First-principles data

Ga$_{2}$MgSe$_{3}$Te [C2] was studied in DFT-LDA, where its average volume per atom equals 26.1 Å³/atom. AuInAg$_{6}$ [P4/mmm] was studied in r²SCAN, where its average volume per atom equals 17.9 Å³/atom. ZrKRbCl$_{6}$ [I-4] was studied in HSE, where its average volume per atom equals 31.0 Å³/atom. Within rVV10, PbCu$_{3}$Nb$_{12}$ [Fm-3] is found to have an average volume per atom of 17.8 Å³/atom. NaAg3ZrSeS3 [R3m] was studied in MACE-MPA-0 (machine-learned potential), where its average volume per atom equals 26.7 Å³/atom. Within GGA-PBEsol, Pt$_{4}$Te$_{3}$Se$_{5}$ [Pm] is found to have an average volume per atom of 21.6 Å³/atom. Pt$_{3}$Rh [Fmmm] was studied in SCAN+rVV10, where its average volume per atom equals 14.4 Å³/atom. NiInO$_{3}$ [R3c] was studied in r²SCAN, where its average volume per atom equals 10.5 Å³/atom.